| crystal | system | functional | copper-nitrogen distance in the activated complex (bond being broken) [Å] | TS imaginary mode frequency with a frozen slab (absolute value) [cm-1] | net adsorbate charge at the transition state from Bader analysis [e] | zero-point energy contribution to the forward activation barrier [eV] |
|---|---|---|---|---|---|---|
| the reaction Cu(Me-amd)* → Cu* + Me-amd* on Al/Cu-terminated θ-CuAl2(101) | Me-amd: N,N'-dimethylacetamidinate | rev-vdW-DF2 | 2.51 | 63 | -1.95 | -0.01 |